Simulation summary

Si: silicon with 1 B and 1 P added, and 4 Si removed, structure a7f9a9 was studied in PBEsol, where its energy change from the start equals -0.58 eV.

Within PBEsol, HfO2: monoclinic HfO2 with 1 Si and 2 H added, and 1 Hf and 1 O removed, in charge state −2, structure 7ef6f2 is found to have an energy change from the start of -2.33 eV.